With r²SCAN, we obtain for the 121Sb nuclear gamma resonance (NGR) spectrum of Bi2CuPt7Sb2 (I4/mmm) a δIS (Sb, rel. to InSb) of 0.42 mm/s, a nuclear quadrupole coupling constant of antimony of 7.65 mm/s, an EFG Vzz (Sb) of -17.4 ×10²¹ V/m² and an asymmetry parameter of the electric field gradient at Sb of 0.00.
With r²SCAN, we obtain for ScLi5O4 (P2/m) a Bader partial charge averaged over Li sites of 0.87 e, a Bader partial charge averaged over Sc sites of 2.03 e and a Bader partial charge averaged over O sites of -1.60 e.
With r2SCAN+rVV10, we obtain for Ga2MgBr2Cl6 (P-3) a Bader volume averaged over Mg sites of 5.6 Å³, a Bader volume averaged over Ga sites of 11.6 Å³, a Bader volume averaged over Br sites of 42.1 Å³ and a Bader volume averaged over Cl sites of 30.3 Å³.
Calculations on SnV3Ta2 (P6_3/mmc) with r²SCAN yield a real part ε1 of the complex permittivity for 633 nm light of -3.3 and an imaginary relative permittivity (2nk) at 633 nm of 25.